First-principles data

Within BEEF-vdW, SrCo2Ge2 in I4/mmm is found to have a formation energy of -0.39 eV per atom.
Within PET-OMat-S (machine-learned potential), CdLa4NiO4 in Cmmm, No. 65 (remark: doubtful: the cell and its end members may not have kept one structure) is found to have an energy of mixing from La2CdO2 and La2NiO2 in the I4/mmm structure of 16.95 meV/atom.
Au3Nb in P4/mmm, No. 123 was studied in DFT-LDA, where its theoretical band gap equals 0.00 eV.
NbRh3Ga2 in P4/mmm was studied in HSE06 hybrid DFT, where its density of states within about 0.2 eV of the Fermi level equals 0.261 states/eV per atom.